Computed values

compound; symmetry; system; functional; remark; result
In6TeO12; R-3; Mg on In's site; r2SCAN with HSE06 band edges; -; "E_ZPL (electron capture, initial charge 0) 1.86 eV; E_rel (e⁻ capture at q = 0) 0.96 eV; avg. phonon energy (e⁻ capture at q = 0) 51 meV; lower limit of the Huang-Rhys parameter for electron capture at q = 0 18.8; classical ΔEb for nonradiative electron capture at charge 0 0.22 eV; peak emission energy Eem for electron capture at charge 0 (if radiative) 0.91 eV"
4H-SiC; -; Al_C, 2b site (1/3, 2/3, 0.44); r2SCAN with HSE06 band edges; -; "transition level ε(3+/2+) measured from the VBM 0.47 eV; transition level ε(3+/2+) measured down from the CBM 2.67 eV; transition level ε(2+/1+) measured from the VBM 0.74 eV; transition level ε(2+/1+) measured down from the CBM 2.40 eV"
rhombohedral NaN₃; -; (112̄0) surface, NaN₃-terminated, with NaN₃ beneath, from the bulk band edges; r²SCAN; -; ionization potential 5.5 eV
Sc₄PtZn₂Ga; R3̄m, #166; (101̄1) surface, Sc-terminated, with Zn, Sc and Pt beneath; r²SCAN; -; work function φ 3.4 eV
BN; F-43m; neutral B vacancy, B-rich; r²SCAN; -; E_form 7.9 eV
YHf2N3; P-3m1; -; r²SCAN; -; atomic volume 12 Å^3/atom
Li₂CeMnCl₈; P2/m, #10; -; r2SCAN+U+rVV10; -; atomic volume 24 Å^3/atom
CsAsSe₂; Pbca, #61; Va_Se, on the 8c site with fractional coordinates (0.14, 0.03, 0.42); r2SCAN+rVV10 with HSE06 band edges; further charges may be stable; emission FWHM at 300 K for electron capture in charge state +1 0.28 eV
Cu4In3AlSe8; P1; (001) surface, ending in Cu over Se, from the bulk band edges; r²SCAN; -; E_vac − E_CBM 4.8 eV
C14 Laves phase TaFe₂; -; (101̄0) surface, Ta₂Fe-terminated, with 2 Fe beneath; r²SCAN; -; local moment on the iron atoms nearest the surface 3.02 μ_B
Cs₂TeO₄; Pnma, #62; (001) surface, O-terminated, with CsTeO beneath; r²SCAN; -; outward relaxation of surface O atoms relative to the slab center -0.64 Å
SnMoO₄; I4₁md, #109; neutral Va_O, 8b position, fractional coordinates (0, 0.19, 0.25), oxygen-rich conditions; r²SCAN; -; E_form 4.5 eV